crystal & symmetry & system & method & result \\
\hline
monoclinic TiV₂C₃ & C2/m & (131) facet & the study of adsorption in HSE06 (starting from r²SCAN's structures) & adsorption energy of H by HSE06 -0.03 eV; adsorption energy of N by HSE06 0.09 eV; adsorption energy of H less that of N by HSE06 -0.129 eV \\
orthorhombic Mo₅B₆ & Cmmm & (131) facet & the study of adsorption in HSE06 (starting from r²SCAN's structures) & adsorption energy of H by HSE06 -0.40 eV \\
HfNbC2 & R-3m & (10-14) surface & the study of adsorption in HSE06 (starting from r²SCAN's structures) & adsorption energy of H by HSE06 -0.16 eV; adsorption energy of S by HSE06 -0.99 eV; adsorption energy of H less that of S by HSE06 0.84 eV \\
CuAu-I ordered InGaAs₂ & - & (112) facet & the study of adsorption in HSE06 (starting from r²SCAN's structures) & adsorption energy of H by HSE06 0.60 eV \\
cubic ZrRh₃B & Pm3̄m & (100) facet & the study of adsorption in HSE06 (starting from r²SCAN's structures) & adsorption energy of H by HSE06 -0.604 eV \\
rhombohedral CdAlBiTe & R3m & (112̄0) facet & the study of adsorption in HSE06 (starting from r²SCAN's structures) & adsorption energy of H by HSE06 0.43 eV \\
orthorhombic CsCuZrS₃ & Cmcm & (130) facet & the study of adsorption in HSE06 (starting from r²SCAN+rVV10's structures) & adsorption energy of H by HSE06 0.75 eV \\
one-dimensional long-period superstructure PdCu₃ & P4/mmm & (117) facet & the study of adsorption in HSE06 (starting from r²SCAN's structures) & adsorption energy of H by HSE06 -0.44 eV; adsorption energy of CO by HSE06 -1.219 eV; adsorption energy of H less that of CO by HSE06 0.78 eV \\
YCu2Ge2 & I4/mmm & (103) surface & the study of adsorption in HSE06 (starting from r²SCAN's structures) & adsorption energy of H by HSE06 -0.258 eV \\
rhombohedral PdAg₆ & R3̄m & (101̄7) facet & the study of adsorption in HSE06 (starting from r²SCAN's structures) & adsorption energy of H by HSE06 -0.111 eV; adsorption energy of CO by HSE06 -1.19 eV; adsorption energy of H less that of CO by HSE06 1.08 eV \\
rock-salt HfN & Fm-3m & (100) surface & the study of adsorption in HSE06 (starting from r²SCAN's structures) & adsorption energy of H by HSE06 -0.66 eV; adsorption energy of Cl by HSE06 -2.65 eV; adsorption energy of H less that of Cl by HSE06 1.99 eV \\
orthorhombic NbCoB₂ & Pnma & (210) facet & the study of adsorption in HSE06 (starting from r²SCAN's structures) & adsorption energy of H by HSE06 -1.00 eV; adsorption energy of N by HSE06 -1.46 eV; adsorption energy of H less that of N by HSE06 0.46 eV \\
ZnInAsTe & R3m & (11-20) surface & the study of adsorption in HSE06 (starting from r²SCAN's structures) & adsorption energy of H by HSE06 0.50 eV \\
monoclinic Pd₈Ge₂Sb & C2/m & (511̄) facet & the study of adsorption in HSE06 (starting from r²SCAN's structures) & adsorption energy of H by HSE06 -0.47 eV; adsorption energy of S by HSE06 -1.271 eV; adsorption energy of H less that of S by HSE06 0.80 eV \\
Pd16S7 & I-43m & (111) surface & the study of adsorption in HSE06 (starting from r²SCAN's structures) & adsorption energy of H by HSE06 -0.54 eV \\
Zr2GaC & P63/mmc & (0001) surface & the study of adsorption in HSE06 (starting from r²SCAN's structures) & adsorption energy of H by HSE06 -1.589 eV \\